Calculated properties

| formula | symmetry | measured | method | remark | formation energy from the elements [eV per atom] |
|---|---|---|---|---|---|
| trigonal BaNi₂As₂ | #164 | - | PET-OMat-S (machine-learned potential) | - | -0.52 |
| rhombohedral Ba₂Mg₃In | #166 | - | DFT (PBEsol) | - | -0.23 |
| tetragonal BaPdZnAs₂ | #119 | - | DFT (LDA) | doubtful: it includes the strain energy of another functional's geometry | -0.66 |
| orthorhombic GeSi₄C | #44 | - | SCAN | doubtful: it includes the strain energy of another functional's geometry | 0.30 |
| AlB2-type zirconium boride | #191 | formation enthalpy = -78 kcal/mol (single crystal, 298.15 K) | MS2 | doubtful: it includes the strain energy of another functional's geometry | -1.04 |
| cubic RbCsO | #216 | - | SevenNet-0 (machine-learned potential) | - | -0.91 |
| rhombohedral In₇NAs₆ | #146 | - | r2SCAN+D3(BJ)-ATM | - | -0.29 |
| tetragonal La₃ZnN₃ | #123 | - | DFT (r2SCAN) | - | -1.23 |
| tetragonal YCu₅Te | #123 | - | hybrid DFT (HSE06) | - | 0.09 |
| monoclinic Gd₄O₄SeS | #12 | - | MACE-MPA-0 (machine-learned potential) | - | -3.22 |
| tetragonal NaInGeO₄ | #82 | - | SevenNet-l3i5 (machine-learned potential) | - | -1.61 |
| tetragonal CaHfPt₂ | #123 | - | mBEEF | - | -1.10 |